compound & space group & method & remark & alloy formation enthalpy from the Fm$\bar{3}$m parent compounds AlN and InN [meV atom⁻¹] \\
\hline
In$_{3}$AlN$_{4}$ & No. 221 & PBEsol & doubtful: the cell and its end members may not have kept one structure & 179.3 \\